formula & symmetry & system & method & result \\
\hline
rhombohedral SnGe$_4$SeTe$_4$ & R3m & - & rVV10 & lattice constant a 4.277 Å; lattice constant c 55.54 Å; density 5.654 g/cm³; mean distance to the nearest neighbour 2.878 Å; shortest distance from Se to its first shell of neighbours 2.870 Å; longest distance from Se to its first shell of neighbours 3.209 Å \\
rhombohedral Zn$_4$CdYSm$_2$ & R$\bar{3}$m & uniaxially strained by -2% along [0001] & LDA & lattice constant a 4.873 Å; lattice constant c 23.53 Å; density 7.859 g/cm³; mean distance to the nearest neighbour 2.896 Å; shortest distance from Y to its first shell of neighbours 2.949 Å; longest distance from Y to its first shell of neighbours 2.999 Å \\